* thermal ALD of RhSi on Si-terminated MnP-type RhSi(011) (axes b < a < c) from Rh(acac)(CO)2, then SiH2Cl2, doses: 10 Pa for 2 s then 100 Pa for 10 s, with 5 s purges, acac: acetylacetonate: a mean-field microkinetic model on RPBE//rev-vdW-DF2 (worse than guessing on published processes) (remark: this model missed its lab check; growth from the precursor alone may be false; the precursor already loosens a ligand as it lands; the model has no sink for the precursor's carbon, so any that stays limits growth; some by-products' volatility is assumed; no growth of RhSi, with solid SiO2 favoured; that may be false, as this functional puts deposition too far uphill) net number of Rh atoms deposited per unit area per cycle at 200 °C 0.00 atoms/nm², net number of Si atoms deposited per unit area per cycle at 200 °C 0.00 atoms/nm²
* As substituting for Si at the Σ5 (001) twist grain boundary in diamond-cubic Si, substituting for Si on the boundary plane, charge +1, one solute atom per 1.48 nm²: r2SCAN meta-GGA (remark: not checked against measurements; no finite-size charge correction) impurity segregation energy with respect to the substitutional position in bulk Si (negative = attractive) -0.17 eV
* 8-formula-unit SrTiO₃ perovskite supercell with 4 Ba substituted for Sr, one quasi-random cell, (111) film at +2% biaxial strain, space group Cc, pseudocubic axes a ≤ b ≤ c, single domain at 0 K and fixed strain: r2SCAN+rVV10 with PBEsol's Born charges and ε∞ (remark: this method missed its lab check; for one orientation of the dopants; the cell is polar, so this may be a frozen ferroelectric's response; r2SCAN+rVV10 missed a lab check of how strain shifts anatase's soft mode; omits the quantum motion that keeps real SrTiO3 non-polar) electric-field-induced polarisation at 1 MV/cm along the softer of the two film-normal directions 4.74 μC cm⁻², stored energy density U (E = 1 MV/cm, out of plane, softer polarity) 2.37 J/cm³
* m-zirconium(IV) oxide, migration of the Hf interstitial, path: the lowest for long-range travel along one line, charge +4: GGA-PBEsol (remark: a rival form or path lies close; not checked against measurements) lowest eigenvalue of the saddle-point elastic dipole tensor relative to the orientation-averaged ground state (positive for lattice expansion) -4.8 eV, ΔP2 (ΔP1 ≤ ΔP2 ≤ ΔP3), principal values of the saddle-point elastic dipole minus the orientation-averaged ground-state dipole, positive = expansive 10.1 eV, highest principal value of the activation elastic dipole tensor (saddle point minus orientation-averaged ground state, positive for expansion) 18.3 eV
* F⁻ formation from gas-phase WFCl₂⁻ by neutral loss of WCl₂: ωB97M-V//ωB97X-D3(BJ) (remark: not checked against measurements; a ground state's spin is unsure) D(0 K) 3.90 eV
* gaseous CrCl4, name: chromium tetrachloride: ωB97M-V//ωB97X-D3(BJ) Cr 3d contribution to the orbital occupied by the extra electron at the optimized anion geometry 56 %, Cl 3p contribution to the orbital occupied by the extra electron at the optimized anion geometry 40 %, rms radius of the added electron's orbital at the anion equilibrium geometry 1.7 Å
* a-InZnO (In:Zn = 1:3), Zn atom (neighbours O at 1.92, 1.97 and 2.00 Å; nearest metal Zn at 2.49 Å; 2.06 Å from the defect) with the most spin in its sphere at an O vacancy (charge +1; the missing O was bonded to 1 In and 3 Zn; nearest metals Zn at 1.6 Å, In at 2.1 Å, Zn at 2.1 Å, Zn at 2.5 Å and Zn at 3.1 Å): LAK on r2SCAN geometries (remark: not checked against measurements; a learned potential made the glass; it may ionize in a larger cell; the isotropic part lacks core polarization; this form is never the stable one in HSE06) a_iso(⁶⁷Zn) 231 MHz, ⁶⁷Zn hyperfine principal value (smallest in magnitude) 219 MHz, intermediate-magnitude principal value of the ⁶⁷Zn hyperfine tensor 223 MHz, largest-magnitude principal component of the zinc-67 hyperfine interaction 250 MHz
* Pca2₁ HfO₂ with 12.5% Sc on cation sites, compensated by vacancies on 3.12% of O sites, (111) growth plane, +2% biaxial strain, disorder represented by a single quasi-random Hf₂₈Sc₄O₆₂ supercell: GGA-PBEsol (remark: not checked against measurements) a-axis length 5.240 Å, unit-cell edge b 5.058 Å, c-axis lattice constant 5.092 Å
* face-centered cubic lanthanum metal, r2SCAN-relaxed structure: GGA-PBEsol (remark: the structure isn't fully relaxed; the lattice has imaginary phonons at 295 K in one or more functionals) product of bulk resistivity and electron mean free path, ρ₀λ, for constant mean free path 7.97 ×10⁻¹⁶ Ω m²
* reaction Mo(CH2CHCH2)Cp(CO)2* → Mo(CH2CHCH2)(CO)2* + (Cp)* on Mo(110): harmonic transition-state theory on optB88-vdW//rev-vdW-DF2 (remark: the same calculation in rev-vdW-DF2 missed its lab check on barriers; it probably has a faster way to split; DFT didn't follow the whole path) 200 °C forward rate constant, log10(k/s⁻¹) -0.4, 300 °C forward rate constant, log10(k/s⁻¹) 2.1, 400 °C forward rate constant, log10(k/s⁻¹) 3.8, log10(k_rev/s⁻¹) at 300 °C, per site at unit coverages -2.9, log10 of the reaction probability per incident gas molecule at 300 °C 0.0
* a-InGaO (In:Ga = 2:1), In atom (bonded to 4 O; 3.23 Å from the defect) at an O vacancy holding two H (charge +2; as one H on metal and a hydroxyl; the missing O was bonded to 3 In and 1 Ga; nearest metals In at 2.1 Å, Ga at 2.1 Å, In at 2.4 Å, In at 2.6 Å and In at 3.3 Å): r2SCAN meta-GGA (remark: not checked against measurements; a learned potential made the glass; without the cell's charged background, about 0.2 eV higher per unit of positive charge; with the core hole its sign may differ) initial-state indium 1s core-electron binding energy minus its mean value in the film without defects 0.56 eV, defect-induced initial-state shift in the In 1s binding energy of the same atom 0.27 eV
* iodine transfer from adsorbed SiBr₃I to the Si-terminated (101̄1) surface of hexagonal MoSi₂ to form adsorbed SiBr₃: r2SCAN+rVV10//rev-vdW-DF2 (remark: not checked against measurements; the surface itself rearranges) reaction energy with each species adsorbed separately -1.38 eV
* N vacancy near the Si₃N₄/GaN interface, polar faces of GaN, depth 1.2 Å in a-Si₃N₄ from interface 1 with the Ga face (0001) of GaN, site with 1 Ga and 2 Si neighbours: TASK (remark: one site in one model; shallow levels aren't counted) stable charge state at the VBM of GaN 3 e, thermodynamically stable charge state at EF = E_CBM in GaN -1 e
* reaction 3 Pt(MeCp)(CH3)3(g) + 1/2 Si2Cl6(g) → Pt3Si(s) + 3 cyclo[C(CH2)CHCHCHCH](g) + 9/4 C2H4(g) + 9/2 CH4(g) + 3 HCl(g): r2SCAN+rVV10//rev-vdW-DF2 (remark: this method missed its lab check, putting depositions too far uphill) reaction energy without zero-point or thermal corrections 0.19 eV, Gibbs reaction energy at 200 °C, all gases at 1 bar each -6.30 eV, Gibbs reaction energy at 300 °C, all gases at 1 bar each -7.50 eV, Gibbs reaction energy at 400 °C, all gases at 1 bar each -8.68 eV
* wurtzite aluminium nitride, N-vacancy-assisted migration of N-site P, path: the lowest for long-range travel within one plane, charge +1: DD-r2SCAN (remark: not checked against measurements) diffusion energy barrier 5.24 eV
* TlCuSe2 (space group I-42d), r2SCAN structure: r2SCAN + Boltzmann transport with a constant mean free path (remark: not checked against measurements; its Fermi surface is small, so slight doping could change this greatly; it has a gap, or nearly one, in some functional, so may be no metal) three-axis-averaged transverse orbital Δρ/ρ(0) at Bℓ = 100 T nm (ℓ the mean free path) 7.3 %, three-axis-averaged transverse orbital Δρ/ρ(0) at Bℓ = 1000 T nm (ℓ the mean free path) 290 %, longitudinal orbital MR ratio [ρ(B) − ρ(0)]/ρ(0) at Bℓ = 100 T nm, three-axis mean 1.6 %, longitudinal orbital MR ratio [ρ(B) − ρ(0)]/ρ(0) at Bℓ = 1000 T nm, three-axis mean 12 %